formula; symmetry; system; theory; remark; electron-wind parameter K = ρZ_wind for I ∥ jump vector, counted negative when the wind drives the atom along the electron flow [micro-ohm cm]
aluminum; Fm-3m, #225; jump of one solute Ti atom into a neighboring Al vacancy, hop length 2.83 Å, hop vector (0, 0.5, 0.5) in units of the lattice vectors a, b, c; r²SCAN + a wind-force scattering model; this method missed its lab check; -710
ZrAl intermetallic; Cmcm, #63; jump of one host Zr atom into a neighboring Zr vacancy, hop length 3.36 Å, hop vector (0.5, -0.18, 0.5) in units of the lattice vectors a, b, c; RPBE + a wind-force scattering model; "the same calculation in r2SCAN missed its lab check; its sign is often wrong in transition metals"; 168
Al2Ti intermetallic; Cmmm, #65; jump of one host Al atom into a neighboring Al vacancy, Al(2d) → Al(4j), jump distance 2.86 Å, fractional displacement (0.5, -0.17, 0), cell with a < b; LAK + a wind-force scattering model; "the same calculation in r2SCAN missed its lab check; the scattering model may not suit this case; its sign is often wrong in transition metals"; -53
Al8Mo3 intermetallic; C2/m, #12; jump of one host Mo atom into a neighboring Mo vacancy, 3.63 Å hop between equivalent Mo 2a sites, jump vector (0, -1, 0) in fractional coordinates, β = 101°; PBEsol + a wind-force scattering model; "the same calculation in r2SCAN missed its lab check; may be far off, as the crystal has few carriers; rough, as its electronic state may switch along the path; not relaxed in its magnetic state; another atom leaves its site on the way; its sign is often wrong in transition metals"; 3428
silver; Fm-3m, #225; jump of one solute Cr atom into a neighboring Ag vacancy, hop length 2.9 Å, hop vector (0, 0.5, 0.5) in units of the lattice vectors a, b, c; RPBE + a wind-force scattering model; the same calculation in r2SCAN missed its lab check; -113
vanadium disilicide; P6_222, #180; jump of one host Si atom into a neighboring Si vacancy, hop length 2.65 Å, hop vector (0.33, -0.35, 0) in units of the lattice vectors a, b, c; PBEsol + a wind-force scattering model; "the same calculation in r2SCAN missed its lab check; the calculated sign isn't robust; its sign is often wrong in transition metals"; -29
copper dialuminide; I4/mcm, #140; jump of one host Cu atom into a neighboring Cu vacancy, hop length 4.24 Å, hop vector (-0.5, -0.5, 0) in units of the lattice vectors a, b, c; PBEsol + a wind-force scattering model; "the same calculation in r2SCAN missed its lab check; the jump passes through an intermediate minimum"; -107
Rh; Fm-3m; jump of one solute W atom into a neighboring Rh vacancy, 2.69 Å jump with fractional vector 0, 0.5, 0.5; PBEsol + a wind-force scattering model; "the same calculation in r2SCAN missed its lab check; its sign is often wrong in transition metals"; 127
molybdenum; Im-3m, #229; jump of one solute Si atom into a neighboring Mo vacancy, hop length 2.73 Å, hop vector (0.5, 0.5, 0.5) in units of the lattice vectors a, b, c; RPBE + a wind-force scattering model; "the same calculation in r2SCAN missed its lab check; its sign is often wrong in transition metals"; 72
ruthenium; P6_3/mmc, #194; jump of one solute Zn atom into a neighboring Ru vacancy, hop length 2.64 Å, hop vector (0.33, 0.67, 0.5) in units of the lattice vectors a, b, c; RPBE + a wind-force scattering model; "the same calculation in r2SCAN missed its lab check; its sign is often wrong in transition metals"; 47
zirconium trialuminide; I4/mmm, #139; jump of one host Al atom into a neighboring Al vacancy, D0_23 phase, 2.83 Å hop between symmetry-equivalent Al sites (Wyckoff 4c), jump vector (-0.5, -0.5, 0) in fractional coordinates; RPBE + a wind-force scattering model; "the same calculation in r2SCAN missed its lab check; the calculated sign isn't robust; its sign is often wrong in transition metals"; -11
Ni5Al3 intermetallic; Cmmm, #65; jump of one host Al atom into a neighboring Al vacancy, migration between symmetry-equivalent Al sites at Wyckoff position 4j, jump length 3.28 Å, vector (0, -0.44, 0) in lattice coordinates, a < b setting; PBEsol + a wind-force scattering model; "the same calculation in r2SCAN missed its lab check; its sign is often wrong in transition metals"; 102
trinickel silicide; Pm-3m, #221; jump of one host Si atom into a neighboring Si vacancy, hop length 3.46 Å, hop vector (1, 0, 0) in units of the lattice vectors a, b, c; r²SCAN + a wind-force scattering model; "this method missed its lab check; may be far off, as the crystal has few carriers; not relaxed in its magnetic state; the calculated sign isn't robust; its sign is often wrong in transition metals"; -11
W5Si3; I4/mcm; jump of one host W atom into a neighboring W vacancy, 2.47 Å jump with fractional vector 0, 0, -0.5, from the 4b W site to an equivalent one; r²SCAN + a wind-force scattering model; "this method missed its lab check; its sign is often wrong in transition metals"; -142
CuAl intermetallic; C2/m, #12; jump of one host Cu atom into a neighboring Cu vacancy, diffusion step of 2.62 Å between Cu sites, from 4i (closest atom Al, 2.38 Å away) to 4i (closest atom Al, 2.49 Å away), displacement 0.13, -0.5, -0.01 in lattice coordinates, cell setting with β = 125°; LAK + a wind-force scattering model; the same calculation in r2SCAN missed its lab check; -80
Pd2Al3 intermetallic; P-3m1, #164; jump of one host Pd atom into a neighboring Pd vacancy, hop length 4.22 Å, hop vector (1, 1, 0) in units of the lattice vectors a, b, c; LAK + a wind-force scattering model; "the same calculation in r2SCAN missed its lab check; its sign is often wrong in transition metals; the jump passes through an intermediate minimum"; -269
HfAl intermetallic; Cmcm, #63; jump of one host Hf atom into a neighboring Hf vacancy, hop length 4.27 Å, hop vector (0, 0, 1) in units of the lattice vectors a, b, c; PBEsol + a wind-force scattering model; "the same calculation in r2SCAN missed its lab check; another atom leaves its site on the way; its sign is often wrong in transition metals"; -381
iridium; Fm-3m, #225; jump of one solute V atom into a neighboring Ir vacancy, hop length 2.72 Å, hop vector (0, 0.5, 0.5) in units of the lattice vectors a, b, c; PBEsol + a wind-force scattering model; "the same calculation in r2SCAN missed its lab check; not relaxed in its magnetic state; its sign is often wrong in transition metals"; 151
Al2Ca intermetallic; Fd-3m, #227; jump of one host Ca atom into a neighboring Ca vacancy, hop length 3.46 Å, hop vector (0.25, 0.25, 0.25) in units of the lattice vectors a, b, c; RPBE + a wind-force scattering model; the same calculation in r2SCAN missed its lab check; -38
Cu3Al intermetallic; Pmmn, #59; jump of one host Al atom into a neighboring Al vacancy, 4.19 Å hop, jump vector (-1, 0, 0) in fractional coordinates, a < b; r²SCAN + a wind-force scattering model; this method missed its lab check; -30
nickel disilicide; Fm-3m, #225; jump of one host Ni atom into a neighboring Ni vacancy, hop length 3.81 Å, hop vector (0, 0.5, 0.5) in units of the lattice vectors a, b, c; r²SCAN + a wind-force scattering model; "this method missed its lab check; the real crystal may never be dilute in its defects; may depend on the cell's size; its sign is often wrong in transition metals; the jump passes through an intermediate minimum"; -237
titanium disilicide; Fddd, #70; jump of one host Si atom into a neighboring Si vacancy, hop distance 2.67 Å, Δx, Δy, Δz = 0, 0.32, 0 (fractional), lattice parameters ordered a < b < c; r²SCAN + a wind-force scattering model; "this method missed its lab check; its sign is often wrong in transition metals"; -105
Cu; Fm-3m; jump of one host Cu atom into a neighboring Cu vacancy, 2.53 Å jump with fractional vector 0, 0.5, 0.5; LAK + a wind-force scattering model; the same calculation in r2SCAN missed its lab check; -59
calcium monosilicide; Cmcm, #63; jump of one host Ca atom into a neighboring Ca vacancy, hop length 3.9 Å, hop vector (0, 0, -1) in units of the lattice vectors a, b, c; PBEsol + a wind-force scattering model; "the same calculation in r2SCAN missed its lab check; the calculated sign isn't robust"; -54